Calculated properties

Within optB88-vdW on rev-vdW-DF2 geometries, an ordered monolayer of the carboxylic acid C11H5F17O2 (R-COOH → RCOO* + ½ H2, R = 1H,1H,2H,2H-perfluorodecyl) on adsorbate-free Cu(111) surface (remark: not checked against measurements; a small difference, which magnifies errors) is found to have an energy change per molecule added on taking the packing density from 2.60 to 3.04 per nm² (negative if energy is released) of -3.0 eV and an energy change per molecule added on taking the packing density from 3.04 to 3.64 per nm² (negative if energy is released) of -2.3 eV.

Within optB88-vdW on rev-vdW-DF2 geometries, an ordered monolayer of the thiol C11H24S (R-SH → RS* + ½ H2, R = undecyl) on bare Co(0001) (remark: not checked against measurements; a small difference, which magnifies errors) is found to have an energy change per molecule added on taking the packing density from 3.81 to 4.76 per nm² (negative if energy is released) of -3.0 eV and an energy change per molecule added on taking the packing density from 4.76 to 5.44 per nm² (negative if energy is released) of -3.2 eV.

Within BEEF-vdW on rev-vdW-DF2 geometries, an ordered monolayer of the thiol C11H24OS (R-SH → RS* + ½ H2, R = 11-hydroxyundecyl) on bare W(110) (remark: not checked against measurements; a small difference, which magnifies errors) is found to have an energy change per molecule added on taking the packing density from 3.54 to 4.04 per nm² (negative if energy is released) of -1.7 eV and an energy change per molecule added on taking the packing density from 4.04 to 4.72 per nm² (negative if energy is released) of -3.2 eV.

Within ωB97M-V//r2SCAN+rVV10, an inhibitor layer of (diethylamino)trimethylsilane (bound by SiMe3(NEt2) + H* → SiC3H9* + C4H11N) on amorphous Al2O3 with 7.2×10¹⁴ OH/cm² (cell footprint 1.11 nm²) (remark: r2SCAN+rVV10 missed its lab check on layers' densities and losses; one patch of a glass that a learned potential made; the slab has a lower form; this layer may not form) is found to have a stepwise reaction energy per added molecule for a coverage increase from 0 to 0.9 molecules/nm² of -1.15 eV, a stepwise reaction energy per added molecule for a coverage increase from 0.9 to 1.8 molecules/nm² of -1.20 eV, a stepwise reaction energy per added molecule for a coverage increase from 1.8 to 2.7 molecules/nm² of -1.09 eV and a stepwise reaction energy per added molecule for a coverage increase from 2.7 to 3.6 molecules/nm² of -0.46 eV.

An ordered monolayer of the phosphonic acid C2H7O3P (R-PO(OH)2 → RPO3H* + ½ H2, R = ethyl) on adsorbate-free Mo(110) surface was studied in r2SCAN+rVV10 on rev-vdW-DF2 geometries (remark: not checked against measurements; a small difference, which magnifies errors), where its energy change per molecule added on taking the packing density from 3.58 to 4.09 per nm² (negative if energy is released) equals -3.6 eV and its energy change per molecule added on taking the packing density from 4.09 to 4.77 per nm² (negative if energy is released) equals -3.9 eV.

An ordered monolayer of the silanetriol C11H24O3Si (O-H* + R-Si(OH)3 → O-Si(OH)2R* + H2O, R = undec-10-enyl) on α-quartz SiO2(0001) slab with a geminal hydroxyl coverage of 9.7 OH/nm² was studied in r2SCAN+rVV10 on rev-vdW-DF2 geometries (remark: not checked against measurements; the silanes aren't cross-linked; a small difference, which magnifies errors; at one density or more, includes a rearrangement of the surface), where its energy change per molecule added on taking the packing density from 3.25 to 4.87 per nm² (negative if energy is released) equals -1.7 eV.

Within optB88-vdW//r2SCAN+rVV10, an inhibitor layer of 3-hexyne (bound by hexyne + H* → C6H11*) on Si(100)-(2×1):H with one H per dimer atom (cell footprint 1.18 nm²) (remark: r2SCAN+rVV10 missed its lab check on layers' densities and losses; this layer may not form) is found to have a stepwise reaction energy per added molecule for a coverage increase from 0 to 0.8 molecules/nm² of -2.13 eV, a stepwise reaction energy per added molecule for a coverage increase from 0.8 to 1.7 molecules/nm² of -2.28 eV, a stepwise reaction energy per added molecule for a coverage increase from 1.7 to 2.5 molecules/nm² of -2.28 eV, a stepwise reaction energy per added molecule for a coverage increase from 2.5 to 3.4 molecules/nm² of -1.90 eV and a stepwise reaction energy per added molecule for a coverage increase from 3.4 to 4.2 molecules/nm² of -0.33 eV.

An ordered monolayer of the sulfonic acid C6H6O3S (R-SO3H → RSO3* + H*, R = phenyl, H* on a surface anion) on adsorbate-free monoclinic WO3(001) surface was studied in BEEF-vdW on rev-vdW-DF2 geometries (remark: not checked against measurements; a small difference, which magnifies errors; at one density or more, protons moved, so the layer isn't quite the equation's product), where its energy change per molecule added on taking the packing density from 1.84 to 3.69 per nm² (negative if energy is released) equals -0.9 eV.

Within r2SCAN+rVV10, an inhibitor layer of (dimethylamino)trimethylsilane (bound by SiMe3(NMe2) → SiC5H14N* + ½ H2) on Ru(0001) (clean surface) (cell footprint 1.57 nm²) (remark: this method missed its lab check on layers' densities and losses) is found to have a stepwise reaction energy per added molecule for a coverage increase from 0 to 0.6 molecules/nm² of -1.65 eV, a stepwise reaction energy per added molecule for a coverage increase from 0.6 to 1.3 molecules/nm² of -1.39 eV, a stepwise reaction energy per added molecule for a coverage increase from 1.3 to 1.9 molecules/nm² of -1.24 eV and a stepwise reaction energy per added molecule for a coverage increase from 1.9 to 2.5 molecules/nm² of -0.09 eV.

Within rev-vdW-DF2//r2SCAN+rVV10, an inhibitor layer of butanal (bound by butanal → C4H8O*) on Cu2O(100) with 5.6×10¹⁴ cm⁻² bridging OH (copper native oxide model) (cell footprint 1.43 nm²) (remark: r2SCAN+rVV10 missed its lab check on layers' densities and losses; sensitive to the site; this layer may not form) is found to have a stepwise reaction energy per added molecule for a coverage increase from 0 to 0.7 molecules/nm² of -0.04 eV, a stepwise reaction energy per added molecule for a coverage increase from 0.7 to 1.4 molecules/nm² of -0.44 eV, a stepwise reaction energy per added molecule for a coverage increase from 1.4 to 2.1 molecules/nm² of -0.33 eV, a stepwise reaction energy per added molecule for a coverage increase from 2.1 to 2.8 molecules/nm² of -0.86 eV, a stepwise reaction energy per added molecule for a coverage increase from 2.8 to 3.5 molecules/nm² of -0.35 eV and a stepwise reaction energy per added molecule for a coverage increase from 3.5 to 4.2 molecules/nm² of -0.48 eV.

An inhibitor layer of 1-octanethiol (bound by OctSH → C8H17S* + ½ H2) on bare TiN(100) (1.78 nm² cell) was studied in rev-vdW-DF2//r2SCAN+rVV10 (remark: r2SCAN+rVV10 missed its lab check on layers' densities and losses), where its stepwise reaction energy per added molecule for a coverage increase from 0 to 0.6 molecules/nm² equals -1.69 eV, its stepwise reaction energy per added molecule for a coverage increase from 0.6 to 1.1 molecules/nm² equals -1.84 eV, its stepwise reaction energy per added molecule for a coverage increase from 1.1 to 1.7 molecules/nm² equals -1.77 eV, its stepwise reaction energy per added molecule for a coverage increase from 1.7 to 2.2 molecules/nm² equals -1.49 eV, its stepwise reaction energy per added molecule for a coverage increase from 2.2 to 3.4 molecules/nm² equals -1.77 eV and its stepwise reaction energy per added molecule for a coverage increase from 3.4 to 3.9 molecules/nm² equals -1.02 eV.

Within rev-vdW-DF2//r2SCAN+rVV10, an inhibitor layer of hexamethyldisilazane (bound by SiMe3(NHSiMe3) + H* → SiC3H9* + SiC3H11N) on amorphous HfO2 with 6.7×10¹⁴ OH/cm² (cell footprint 1.19 nm²) (remark: r2SCAN+rVV10 missed its lab check on layers' densities and losses; one patch of a glass that a learned potential made; this layer may not form) is found to have a stepwise reaction energy per added molecule for a coverage increase from 0 to 0.8 molecules/nm² of -0.74 eV, a stepwise reaction energy per added molecule for a coverage increase from 0.8 to 1.7 molecules/nm² of -0.77 eV, a stepwise reaction energy per added molecule for a coverage increase from 1.7 to 2.5 molecules/nm² of -0.48 eV and a stepwise reaction energy per added molecule for a coverage increase from 2.5 to 3.3 molecules/nm² of -0.17 eV.

Within r2SCAN+rVV10, an inhibitor layer of butanethiol (bound by BuSH + OH* → C4H9S* + H2O) on amorphous InGaZnO4 with 6.9 OH per nm² (1.16 nm² cell) (remark: this method missed its lab check on layers' densities and losses; one patch of a glass that a learned potential made; the slab has a lower form) is found to have a stepwise reaction energy per added molecule for a coverage increase from 5.2 to 6 molecules/nm² of 0.42 eV.

Within RPBE//r2SCAN+rVV10, an inhibitor layer of trimethoxy(propyl)silane (bound by Si(nPr)(OMe)3 → SiC5H13O2* + CH3O*) on bare C54-TiSi2(001) (1.57 nm² cell) (remark: r2SCAN+rVV10 missed its lab check on layers' densities and losses; sensitive to the site; the slab has a lower form) is found to have a stepwise reaction energy per added molecule for a coverage increase from 0 to 0.6 molecules/nm² of -0.74 eV, a stepwise reaction energy per added molecule for a coverage increase from 0.6 to 1.3 molecules/nm² of -0.52 eV and a stepwise reaction energy per added molecule for a coverage increase from 1.3 to 1.9 molecules/nm² of 1.20 eV.

An ordered monolayer of the carboxylic acid C13H26O2 (R-COOH → RCOO* + H*, R = dodecyl, H* on a surface anion) on bare anatase TiO2(101) was studied in BEEF-vdW on rev-vdW-DF2 geometries (remark: not checked against measurements; a small difference, which magnifies errors), where its energy change per molecule added on taking the packing density from 2.58 to 3.45 per nm² (negative if energy is released) equals -1.6 eV and its energy change per molecule added on taking the packing density from 3.45 to 5.17 per nm² (negative if energy is released) equals -1.6 eV.

Within optB88-vdW//r2SCAN+rVV10, an inhibitor layer of acetic acid (bound by AcOH → C2H3O2* + ½ H2) on Pt(111) (clean surface) (cell footprint 1.67 nm²) (remark: r2SCAN+rVV10 missed its lab check on layers' densities and losses) is found to have a stepwise reaction energy per added molecule for a coverage increase from 0 to 0.6 molecules/nm² of -0.34 eV, a stepwise reaction energy per added molecule for a coverage increase from 0.6 to 1.2 molecules/nm² of -0.40 eV, a stepwise reaction energy per added molecule for a coverage increase from 1.2 to 2.4 molecules/nm² of -0.43 eV, a stepwise reaction energy per added molecule for a coverage increase from 2.4 to 3 molecules/nm² of -0.39 eV, a stepwise reaction energy per added molecule for a coverage increase from 3 to 4.2 molecules/nm² of -0.37 eV and a stepwise reaction energy per added molecule for a coverage increase from 4.2 to 4.8 molecules/nm² of -0.39 eV.

Within rev-vdW-DF2, an ordered monolayer of the carboxylic acid C19H38O2 (R-COOH → RCOO* + ½ H2, R = octadecyl) on adsorbate-free Ir(111) surface (remark: not checked against measurements; a thicker slab probably binds a little more strongly; a small difference, which magnifies errors) is found to have an energy change per molecule added on taking the packing density from 3.93 to 4.49 per nm² (negative if energy is released) of -2.7 eV and an energy change per molecule added on taking the packing density from 4.49 to 5.24 per nm² (negative if energy is released) of -0.8 eV.

Within optB88-vdW on rev-vdW-DF2 geometries, an ordered monolayer of the phosphonic acid C12H27O3P (R-PO(OH)2 → RPO3H* + ½ H2, R = dodecyl) on adsorbate-free Au(111) surface (remark: not checked against measurements; without the herringbone reconstruction; a small difference, which magnifies errors) is found to have an energy change per molecule added on taking the packing density from 3.43 to 3.92 per nm² (negative if energy is released) of -1.7 eV and an energy change per molecule added on taking the packing density from 3.92 to 4.58 per nm² (negative if energy is released) of -2.5 eV.

Within optB88-vdW//r2SCAN+rVV10, an inhibitor layer of acetylacetone (enol) (bound by Hacac + OH* → C5H7O2* + H2O) on hydroxylated m-ZrO2(-111) with 4.5 bridging OH/nm² (cell footprint 1.33 nm²) (remark: r2SCAN+rVV10 missed its lab check on layers' densities and losses) is found to have a stepwise reaction energy per added molecule for a coverage increase from 0 to 0.8 molecules/nm² of -0.98 eV, a stepwise reaction energy per added molecule for a coverage increase from 0.8 to 1.5 molecules/nm² of -1.03 eV, a stepwise reaction energy per added molecule for a coverage increase from 1.5 to 2.3 molecules/nm² of -1.07 eV, a stepwise reaction energy per added molecule for a coverage increase from 2.3 to 3 molecules/nm² of -0.57 eV and a stepwise reaction energy per added molecule for a coverage increase from 3 to 3.8 molecules/nm² of 0.31 eV.

An inhibitor layer of pivalic acid (bound by tBuCOOH + NH2* → C5H9O2* + NH3) on a-Si3N4 with 4.3 NH2/nm² and 4.3 NH/nm² (cell footprint 1.16 nm²) was studied in HSE06-D3(BJ)//r2SCAN+rVV10 (remark: r2SCAN+rVV10 missed its lab check on layers' densities and losses; one patch of a glass that a learned potential made; the slab has a lower form), where its stepwise reaction energy per added molecule for a coverage increase from 0 to 0.9 molecules/nm² equals -0.87 eV, its stepwise reaction energy per added molecule for a coverage increase from 0.9 to 1.7 molecules/nm² equals -0.72 eV, its stepwise reaction energy per added molecule for a coverage increase from 1.7 to 2.6 molecules/nm² equals -0.62 eV, its stepwise reaction energy per added molecule for a coverage increase from 2.6 to 3.4 molecules/nm² equals -0.22 eV and its stepwise reaction energy per added molecule for a coverage increase from 3.4 to 4.3 molecules/nm² equals 2.62 eV.